First-principles data

Calculations on a Ga atom (bonded to 5 O; 2.94 Å from the defect) at an O vacancy holding one H (charge +1; as H on metal; the missing O was bonded to 3 In; nearest metals In at 1.9 Å, In at 2.2 Å, In at 2.3 Å, Ga at 2.9 Å and Ga at 3.5 Å) in InGaZnO4 quenched into the amorphous state at 3 K ps⁻¹ with r2SCAN (remark: not checked against measurements; a learned potential made the glass; without the cell's charged background, about 0.2 eV higher per unit of positive charge; with the core hole its sign may differ) yield a Ga 1s binding energy shift without final-state effects, relative to the Ga average in the defect-free film of 0.13 eV and a Ga 1s binding energy shift in the initial-state approximation, relative to the same atom without the defect of 0.25 eV.